{"compound": "aqueous cleavage of the Si-O bond of Si(OH)3-OAs(OH)2 (a cluster model of arsenic-doped oxide) by F⁻", "system": "associative attack at 1 molar etchant, with 3 more water molecules included explicitly", "method": "r²SCAN-D4/SMD//B3LYP-D4", "remark": "this method missed its lab check; the change with temperature is unreliable", "log10 of the Eyring rate per bond in s⁻¹ (80 °C, 1 mol/L of etchant)": 6.1}
{"compound": "Si–O bond cleavage in Si(OH)3-OZr(OH)3 (zirconium silicate cluster model) by H3PO4 in aqueous solution", "system": "associative attack at 1 molar etchant, with 3 more water molecules included explicitly", "method": "ωB97M-V/C-PCM//B3LYP-D4", "remark": "this method missed its lab check; the change with temperature is unreliable; the metal has fewer neighbors than in many solids, so may react far more easily than its film; the metal may hold too few waters; forms with a further bridge, which can be much lower, were left out", "log10 of the Eyring rate per bond in s⁻¹ (80 °C, 1 mol/L of etchant)": 2.5, "log10 of the Eyring rate per bond in s⁻¹ (160 °C, 1 mol/L of etchant)": 4.3}
{"compound": "cleavage of the Si–O bond in Si(OSiH3)2(CH3)-OSiH3, a molecular model of low-k organosilicate glass, by aqueous HF", "system": "associative attack at 1 molar etchant, with 3 more water molecules included explicitly", "method": "r²SCAN-D4/SMD//B3LYP-D4", "remark": "this method missed its lab check; the change with temperature is unreliable", "log10 of the Eyring rate per bond in s⁻¹ (80 °C, 1 mol/L of etchant)": 1.8}
{"compound": "aqueous cleavage of the Si-O bond of Si(CH3)3-OSi(OH)3 (a cluster model of a silylated oxide or low-k film) by acetic acid", "system": "associative attack at 1 molar etchant, with 3 more water molecules included explicitly", "method": "r²SCAN-D4/SMD//B3LYP-D4", "remark": "this method missed its lab check; the change with temperature is unreliable", "log10 of the Eyring rate per bond in s⁻¹ (80 °C, 1 mol/L of etchant)": -5.9}
{"compound": "SiH2(OSiH3)–OSiH3 + HF2⁻ reaction in water (Si–O cleavage, cluster model of HSQ)", "system": "associative attack at 1 molar etchant, with 3 more water molecules included explicitly", "method": "PBE0-D3(BJ)/SMD//B3LYP-D4", "remark": "this method missed its lab check; the change with temperature is unreliable", "log10 of the Eyring rate per bond in s⁻¹ (80 °C, 1 mol/L of etchant)": 3.8}
{"compound": "the aqueous cleavage of the Si-Si bond of SiH(OH)-SiH2 in the ring SiH(OH)(SiH2)3 (a cluster model of amorphous silicon) by water", "system": "3 further explicit waters, in pure water, direct path with no adduct", "method": "DLPNO-CCSD(T)/CBS//B3LYP-D4 plus ωB97M-V/SMD solvation", "remark": "this method missed its lab check; the change with temperature is unreliable", "log10 of the Eyring rate per bond in s⁻¹ (80 °C, in pure water)": 0.4, "log10 of the Eyring rate per bond in s⁻¹ (160 °C, in pure water)": 1.3}
{"compound": "aqueous cleavage of the Si-O bond of SiF2-O in the ring SiF2O(SiH2O)4 (a cluster model of SiO2) by HF", "system": "associative attack at 1 molar etchant, with 3 more water molecules included explicitly", "method": "ωB97M-V/C-PCM//B3LYP-D4", "remark": "this method missed its lab check; the change with temperature is unreliable", "log10 of the Eyring rate per bond in s⁻¹ (80 °C, 1 mol/L of etchant)": 4.3}
{"compound": "breaking of the Hf-O bond in a cluster model of HfO2, Hf(OH)2F-OHf(OH)3, on reaction with OH⁻ in the aqueous phase", "system": "reactants plus 3 explicit H2O, etchant conc. 1 M, hydrolysis route", "method": "LC-ωPBE-D3(BJ)/SMD//B3LYP-D4", "remark": "this method missed its lab check; the change with temperature is unreliable; the metal has fewer neighbors than in many solids, so may react far more easily than its film; the metal may hold too few waters; ωB97M-V's barriers on metals are below measured ones; forms with a further bridge, which can be much lower, were left out", "log10 of the Eyring rate per bond in s⁻¹ (80 °C, 1 mol/L of etchant)": 4.2}
{"compound": "the aqueous cleavage of the Zr-O bond of Zr(OH)3-OSi(OH)3 (a cluster model of a silicate of Zr) by acid hydrolysis with H3O⁺", "system": "3 further explicit waters, etchant at 1 mol/L, hydrolysis", "method": "r²SCAN-D4/SMD//B3LYP-D4", "remark": "this method missed its lab check; the change with temperature is unreliable; the metal has fewer neighbors than in many solids, so may react far more easily than its film; the metal may hold too few waters; ωB97M-V's barriers on metals are below measured ones; forms with a further bridge, which can be much lower, were left out", "log10 of the Eyring rate per bond in s⁻¹ (80 °C, 1 mol/L of etchant)": 4.2, "log10 of the Eyring rate per bond in s⁻¹ (160 °C, 1 mol/L of etchant)": 5.6}
{"compound": "reaction of HF2⁻(aq) with the low-k SiOCH model cluster Si(CH3)3-OSiH3 that cleaves the Si–O bond", "system": "associative attack at 1 molar etchant, with 3 more water molecules included explicitly", "method": "LC-ωPBE-D3(BJ)/SMD//B3LYP-D4", "remark": "this method missed its lab check; the change with temperature is unreliable", "log10 of the Eyring rate per bond in s⁻¹ (80 °C, 1 mol/L of etchant)": -1.9}
{"compound": "Ge–H bond-breaking reaction of GeH(SiH3)F–H, a cluster model for SiGe, with HF2⁻(aq)", "system": "associative attack at 1 molar etchant, with 3 more water molecules included explicitly", "method": "r²SCAN-D4/SMD//B3LYP-D4", "remark": "this method missed its lab check; the change with temperature is unreliable; ωB97M-V's barriers for Ge and SiGe are far above those from measured etch rates", "log10 of the Eyring rate per bond in s⁻¹ (80 °C, 1 mol/L of etchant)": -3.1}
{"compound": "the aqueous cleavage of the Si-O bond of Si(CH3)3-OSi(OH)3 (a cluster model of a silylated oxide or low-k film) by water (helped by NH3)", "system": "3 further explicit waters, etchant at 1 mol/L, direct path with no adduct", "method": "LC-ωPBE-D3(BJ)/SMD//B3LYP-D4", "remark": "this method missed its lab check; the change with temperature is unreliable", "log10 of the Eyring rate per bond in s⁻¹ (80 °C, 1 mol/L of etchant)": -2.2}